{"compound": "amorphous SiO2 surface with OH at an areal density of 4.1 nm⁻²", "system": "C atom (in C7H18NSi, which has no bond to the surface; bonded to 2 H and 2 C; one of 2 alike) of reacted trimethyl(pyrrolidino)silane (turned into C7H18NSi (with H from the slab, with no bond to the surface)), surface concentration Γ = 0.69 nm⁻²", "method": "HSE06 ΔSCF on r2SCAN+rVV10 geometries", "remark": "not checked against measurements; one small patch, and a learned potential made the glass; the surface is metastable, as it has a lower form; other products may be lower", "core-level C 1s binding-energy shift (relative to C bonded to 2 H and 2 C in gaseous SiMe3(NC4H8)) [eV]": 0.21}
{"compound": "HfO2(-111) (monoclinic, fluorinated, F coverage 18.3 nm⁻²)", "system": "C atom (bonded to H and 2 C; one of 3 alike) of intact adsorbed pyridine, surface concentration Γ = 0.76 nm⁻²", "method": "HSE06 ΔSCF on r2SCAN+rVV10 geometries", "remark": "not checked against measurements; the surface is metastable, as it has a lower form; a bond of the surface opens", "core-level C 1s binding-energy shift (relative to C bonded to H and 2 C in gaseous pyridine, 1.39 and 1.39 Å from its heavy neighbours) [eV]": 0.71}
{"compound": "adsorbate-free Mo(110)", "system": "C atom (bonded to H, 2 C and Ru; one of 3 alike) of intact adsorbed (2,4-dimethylpentadienyl)(ethylcyclopentadienyl)ruthenium, surface concentration Γ = 0.89 nm⁻²", "method": "r2SCAN ΔSCF on r2SCAN+rVV10 geometries", "remark": "not checked against measurements; partly dissociated, with a bond stretched by over 18%", "core-level C 1s binding-energy shift (relative to C bonded to H, 2 C and Ru in gaseous Ru(EtCp)(dmpd), 1.43, 1.43 and 2.22 Å from its heavy neighbours, after adding the adsorbate-free surface's work function) [eV]": -0.95, "initial-state part of the C 1s shift (relative to C bonded to H, 2 C and Ru in gaseous Ru(EtCp)(dmpd), 1.43, 1.43 and 2.22 Å from its heavy neighbours, after adding the adsorbate-free surface's work function) [eV]": 1.29, "final-state (screening) part of the C 1s shift (relative to C bonded to H, 2 C and Ru in gaseous Ru(EtCp)(dmpd), 1.43, 1.43 and 2.22 Å from its heavy neighbours, after adding the adsorbate-free surface's work function) [eV]": -2.24}
{"compound": "non-crystalline Al2O3 carrying 7.2 fluorine atoms per nm² of surface", "system": "C atom (bonded to 3 H and C; one of 2 alike) of intact adsorbed iPrOH, surface concentration Γ = 0.90 nm⁻²", "method": "r2SCAN ΔSCF on r2SCAN+rVV10 geometries", "remark": "not checked against measurements; one small patch, and a learned potential made the glass; the surface is metastable, as it has a lower form", "core-level C 1s binding-energy shift (relative to C bonded to 3 H and C in gaseous iPrOH) [eV]": 0.78, "initial-state part of the C 1s shift (relative to C bonded to 3 H and C in gaseous iPrOH) [eV]": 1.58, "final-state (screening) part of the C 1s shift (relative to C bonded to 3 H and C in gaseous iPrOH) [eV]": -0.80}
{"compound": "adsorbate-free Ru(0001)", "system": "C atom (in C2H6Al; bonded to 3 H and Al) of the adsorbed product of the step AlMe3 → AlMe2* + Me*, surface concentration Γ = 0.99 nm⁻²", "method": "r2SCAN ΔSCF on r2SCAN+rVV10 geometries", "remark": "not checked against measurements; the product may have lower forms", "C 1s XPS chemical shift vs. gas-phase Al(CH3)3 (its C bonded to 3 H and Al), corrected by adding the work function of the surface without the adsorbate [eV]": -1.02, "initial-state part of the C 1s shift (relative to C bonded to 3 H and Al in gaseous AlMe3, after adding the adsorbate-free surface's work function) [eV]": 0.93, "final-state (screening) part of the C 1s shift (relative to C bonded to 3 H and Al in gaseous AlMe3, after adding the adsorbate-free surface's work function) [eV]": -1.95}
{"compound": "bare monoclinic ZrO2(-111)", "system": "C atom (bonded to H and 2 C) of intact adsorbed hexafluoroacetylacetone (enol), coverage 0.75 per nm²", "method": "PBEsol ΔSCF on r2SCAN+rVV10 geometries", "remark": "not checked against measurements; at best metastable, as a reacted form is lower", "C 1s binding energy shift vs. C bound to H and 2 C in gaseous hexafluoroacetylacetone [eV]": -2.28}
{"compound": "clean (010) face of orthorhombic NiSi (Pnma, shortest axis b)", "system": "C atom (bonded to H and 2 C, and to Ni of the surface) of intact adsorbed acetylacetone (enol), surface concentration Γ = 0.89 nm⁻²", "method": "r2SCAN ΔSCF on r2SCAN+rVV10 geometries", "remark": "not checked against measurements; the thin slab distorts; the surface is metastable, as it has a lower form", "core-level C 1s binding-energy shift (relative to C bonded to H and 2 C in gaseous Hacac, after adding the adsorbate-free surface's work function) [eV]": -0.72, "initial-state part of the C 1s shift (relative to C bonded to H and 2 C in gaseous Hacac, after adding the adsorbate-free surface's work function) [eV]": 1.95, "final-state (screening) part of the C 1s shift (relative to C bonded to H and 2 C in gaseous Hacac, after adding the adsorbate-free surface's work function) [eV]": -2.67}
{"compound": "Si(100)-(2×1), with one H on each dimer atom", "system": "C atom (in C6H18N3Sn; bonded to 3 H and N; one of 6 alike) of reacted Sn(NMe2)4 (split into C6H18N3Sn (on Si) and C2H6N (on Si)), coverage 0.85 per nm²", "method": "PBEsol ΔSCF on r2SCAN+rVV10 geometries", "remark": "not checked against measurements; other products may be lower", "C 1s BE shift vs. C bonded to 3 H and N in Sn(NMe2)4(g) [eV]": -0.90}
{"compound": "bare, unpassivated amorphous InGaZnO4", "system": "C atom (bonded to 3 H and N; one of 10 alike) of intact adsorbed Ta(NMe2)5, surface concentration Γ = 0.86 nm⁻²", "method": "HSE06 ΔSCF on r2SCAN+rVV10 geometries", "remark": "not checked against measurements; one small patch, and a learned potential made the glass; partly dissociated, with a bond stretched by over 18%; at best metastable, as a reacted form is lower; a bond of the surface opens", "core-level C 1s binding-energy shift (relative to C bonded to 3 H and N in gaseous Ta(NMe2)5) [eV]": 0.62}
{"compound": "4H-SiC", "system": "complex formed by substitutional P on the Si site and substitutional O on the C site (P_{Si}–O_{C}), 4H polytype, charge +1, on the Si site with 4 C at 1.88 to 1.89 Å and the C site with 4 Si at 1.88 to 1.90 Å, atom: C with 1 P at 1.85 Å and 3 Si at 1.87 to 1.91 Å, 1.9 Å from the defect", "method": "HSE06 ΔSCF on r2SCAN geometries", "remark": "such values missed their lab check", "C 1s core-level shift relative to the same site in the perfect crystal [eV]": 0.75, "C 1s binding energy minus its site-averaged value in the defect-free lattice [eV]": 0.72}
{"compound": "adsorbate-free Ir(111)", "system": "C atom (bonded to 3 F and C; C-F 1.34 to 1.35 Å, C-C 1.53 Å) of intact adsorbed hexafluoroacetylacetone (enol), surface concentration Γ = 0.98 nm⁻²", "method": "PBEsol ΔSCF on r2SCAN+rVV10 geometries", "remark": "not checked against measurements", "core-level C 1s binding-energy shift (relative to C bonded to 3 F and C in gaseous Hhfac, 1.32, 1.34, 1.35 and 1.54 Å from its heavy neighbours, after adding the adsorbate-free surface's work function) [eV]": -2.13}
{"compound": "adsorbate-free Rh(111)", "system": "C atom (in C2H6N; bonded to 3 H and N; one of 2 alike) of reacted Ta(NMe2)5 (split into C8H24N4Ta (on Rh) and C2H6N (on Rh)), surface concentration Γ = 1.01 nm⁻²", "method": "r2SCAN ΔSCF on r2SCAN+rVV10 geometries", "remark": "not checked against measurements; other products may be lower", "C 1s binding energy shift relative to C bonded to 3 H and N in gas-phase Ta(NMe2)5, with the work function of the adsorbate-free surface added [eV]": -0.28, "initial-state part of the C 1s shift (relative to C bonded to 3 H and N in gaseous Ta(NMe2)5, after adding the adsorbate-free surface's work function) [eV]": 2.13, "final-state (screening) part of the C 1s shift (relative to C bonded to 3 H and N in gaseous Ta(NMe2)5, after adding the adsorbate-free surface's work function) [eV]": -2.41}
{"compound": "clean (110)-oriented RuAl surface", "system": "C atom (in C4H12N2Si; bonded to 3 H and N; one of 4 alike) of reacted SiH2(NMe2)2 (split into C4H12N2Si (on Al and Ru) and 2 × H (on Ru)), surface concentration Γ = 1.00 nm⁻²", "method": "r2SCAN ΔSCF on r2SCAN+rVV10 geometries", "remark": "not checked against measurements; other products may be lower; the hole is probably overscreened in this small cell; a charge-transfer final state, so the main line may lie higher", "core-level C 1s binding-energy shift (relative to C bonded to 3 H and N in gaseous SiH2(NMe2)2, after adding the adsorbate-free surface's work function) [eV]": -0.70, "final-state (screening) part of the C 1s shift (relative to C bonded to 3 H and N in gaseous SiH2(NMe2)2, after adding the adsorbate-free surface's work function) [eV]": -1.68}